Computed values

At the RPBE ΔSCF on r2SCAN+rVV10 geometries level, a surface Ta atom (bonded to 5 N, and to I of the adsorbate; 0.6 Å below the adsorbate-free surface's top heavy atom; one of 4 alike) beside reacted SiI4 (split into I2Si (on Ta) and 2 × I (on Ta)) on clean cubic TaN(100) in a distorted geometry (adsorption density 0.65 nm⁻²) (remark: its lab check passed, but had no case like this; the thin slab distorts; the surface is metastable, as it has a lower form; the slab is probably too thin, so it may be 0.4 eV off; other products may be lower) shows a core-level Ta 4f7/2 binding-energy shift (relative to the substrate's own line) of -0.11 eV.